Calculated properties

| Compound | Space group | Case | Method | Remark | Result |
|---|---|---|---|---|---|
| C14 ScOs2 | - | uniaxial strain ε = +1% along [1-100] | r²SCAN | doubtful: the k-mesh, or the interpolation on it, may be too coarse | strain energy per atom 1.096 meV/atom; axial stress under uniaxial loading (tensile positive) 1.778 GPa |
| ordered GeS0.25Se0.75 | Pm | uniaxial strain ε = -1% along [100] | rev-vdW-DF2 | - | strain energy per atom 0.123 meV/atom; axial stress under uniaxial loading (tensile positive) -0.186 GPa |
| Sb2Se3 | Pnma | (100) in-plane biaxial strain of -2% | PBE+D3(BJ) | - | strain energy per atom 5.661 meV/atom; average in-plane stress (tensile positive) -1.709 GPa |
| ordered PbS0.5Se0.5 | P4/mmm | uniaxial strain ε = -2% along [001] | MACE-MPA-0 (machine-learned potential) | - | strain energy per atom 3.920 meV/atom; axial stress under uniaxial loading (tensile positive) -2.261 GPa |
| In4As3Sb | Amm2 | -4.5% biaxial strain in the (001) plane, other dimensions held | PBE | - | strain energy per atom 44.73 meV/atom; average in-plane stress (tensile positive) -5.662 GPa |
| Si2GeSn | Pm | +1.5% biaxial strain in the (010) plane | PBE | - | strain energy per atom 4.838 meV/atom; average in-plane stress (tensile positive) 2.016 GPa |
| SnSSe | P-3m1 | -2.4% biaxial strain in the (0001) plane, other dimensions held | LDA | - | strain energy per atom 14.71 meV/atom; average in-plane stress (tensile positive) -4.274 GPa |
| HfGe2Si3N8 | Pm | (100) in-plane biaxial strain of +1.6% | MACE-MPA-0 (machine-learned potential) | - | strain energy per atom 4.955 meV/atom; average in-plane stress (tensile positive) 3.667 GPa |
| Y4Pd4AlBi | P4/m | uniaxial strain ε = -1.5% along [100] | MACE-MPA-0 (machine-learned potential) | - | strain energy per atom 0.815 meV/atom; axial stress under uniaxial loading (tensile positive) -0.753 GPa |
| ordered Hf0.25Zr0.75O2 | P-4m2 | biaxially strained by +3% in the (001) plane, cell otherwise fixed | MACE-MPA-0+D3(BJ) (machine-learned potential) | - | strain energy per atom 34.47 meV/atom; average in-plane stress (tensile positive) 15.20 GPa |
| ordered Cd0.5Zn0.5S0.5Se0.5 | P3m1 | (0001) in-plane biaxial strain of -2.25% | PBEsol | - | strain energy per atom 7.403 meV/atom; average in-plane stress (tensile positive) -2.284 GPa |
| Fe3AlH | Pm-3m | uniaxial strain ε = -0.8% along [110] | MACE-MPA-0 (machine-learned potential) | - | strain energy per atom 0.489 meV/atom; axial stress under uniaxial loading (tensile positive) -2.026 GPa |
| Fe2Pt3 | R-3m | (0001) in-plane biaxial strain of -1.5% | LDA | doubtful | strain energy per atom 6.483 meV/atom |
| ordered WS1.5Se0.5 | P-3m1 | biaxially strained by +2.4% in the (0001) plane, cell otherwise fixed | SevenNet-0+D3(BJ) (machine-learned potential) | - | strain energy per atom 17.18 meV/atom; average in-plane stress (tensile positive) 5.992 GPa |
| SnZrF6 | - | two-dimensional crystal, both in-plane lattice constants changed by -0.5% | PBE | - | strain energy per atom 0.598 meV/atom; avg. in-plane σ2D (tension > 0) -0.320 N/m |
| MoRu3 | P3m1 | uniaxial strain ε = +2% along [0001] | r²SCAN | - | strain energy per atom 8.758 meV/atom; axial stress under uniaxial loading (tensile positive) 9.982 GPa |
| NaYAsBr | P4/mmm | -3% biaxial strain in the (001) plane | PBEsol | - | strain energy per atom 24.49 meV/atom; average in-plane stress (tensile positive) -5.671 GPa |
| cubic BaTiO3 | Pm-3m | (001) in-plane biaxial strain of -3% | PBE | - | strain energy per atom 25.76 meV/atom; average in-plane stress (tensile positive) -10.90 GPa |
| Sn3Ge3N8 | Pm | +2.25% biaxial strain in the (001) plane, other dimensions held | PET-OMAD-S (machine-learned potential) | - | strain energy per atom 10.35 meV/atom; average in-plane stress (tensile positive) 5.059 GPa |
| Mg2ZnO3 | P-3m1 | (0001) in-plane biaxial strain of -1.2% | r²SCAN | - | strain energy per atom 3.383 meV/atom; average in-plane stress (tensile positive) -4.912 GPa |
| HfPtSe4 | C2/m | +3.6% biaxial strain in the (100) plane, other dimensions held | PBE+D3(BJ) | - | strain energy per atom 20.84 meV/atom; average in-plane stress (tensile positive) 4.011 GPa |
| GeSi2 | Cm | uniaxial strain ε = -2% along [100] | PBEsol | - | strain energy per atom 3.746 meV/atom; axial stress under uniaxial loading (tensile positive) -2.836 GPa |
| YSc2AlN4 | Cm | biaxially strained by +2% in the (001) plane, cell otherwise fixed | SevenNet-l3i5 (machine-learned potential) | - | strain energy per atom 12.65 meV/atom; average in-plane stress (tensile positive) 8.201 GPa |
| ZrCl4 | P2/c | +2.4% biaxial strain in the (010) plane | PBE+D3(BJ) | - | strain energy per atom 1.885 meV/atom; average in-plane stress (tensile positive) 0.550 GPa |